DFT results

According to DFT-HSE06, a neutral strontium antisite on the calcium site (Sr<sub>Ca</sub>) in cubic SrCa<sub>3</sub>Pt in Pm-3m (40-atom supercell) has a density of states within about 0.4 eV of the Fermi level of 0.560 states/eV per atom.